Calculated properties

## silver substituted for silicon at the (011) twin boundary in MnP-structured NiSi, 1.51 solute atoms per nm²
LAK + Landauer transport results
remark: the same calculation in r2SCAN missed its lab check on pure metals' clean boundaries; the solute hardly binds there; the solute's site lies off the boundary plane; may not be converged
excess specific resistance relative to the clean boundary: 0.57 fΩ m²
ASR (area-specific resistance): 2.45 fΩ m²
mean electron reflection probability: 57.8 %
Landauer–Büttiker conductance per unit area: 0.2358 ×10¹⁵ S/m²

## F in fcc Ir (at the Σ3 (111)[1-10] coherent twin STGB), substituting for Ir, 5.21 solute atoms per nm²
LAK + Landauer transport results
remark: the same calculation in r2SCAN missed its lab check on pure metals' clean boundaries; may not be converged
excess specific resistance relative to the clean boundary: 0.632 fΩ m²
ASR (area-specific resistance): 0.731 fΩ m²
mean electron reflection probability: 57.6 %
Landauer–Büttiker conductance per unit area: 0.7871 ×10¹⁵ S/m²